Q: What does r2SCAN+rVV10 give for YAgSe2 in P-3m1, trigonal?
A: The ρ is 6.21 g/cm³, the energy relative to the most stable decomposition products is 22 meV atom⁻¹ and the E_coh is 4.64 eV per atom.
In experiments on YAgSe2 (orthorhombic, AgErSe2 type, P212121), the density is 5.79 g/cm³ (X-ray density).